Calculated properties

When CaCu₂Se₂ (calcium copper selenide) in P3̄m1 is calculated with SevenNet-0 (machine-learned potential), the formation energy is -0.84 eV/atom.

When CsKH2Cl4 in I422 is calculated with DFT-LDA, the formation energy is -1.48 eV/atom.

We ran DFT (r2SCAN) on Ge₂SnTe₄ in C2/m and found that its formation energy is -0.06 eV/atom.

When CaF₂ (calcium fluoride) in Fm3̄m is calculated with PET-MAD-S 1.6 (machine-learned potential), the formation energy is -4.27 eV/atom. Measurements on it find a formation enthalpy of -1228 kJ/mol, or -4.2425 eV/atom (298 K).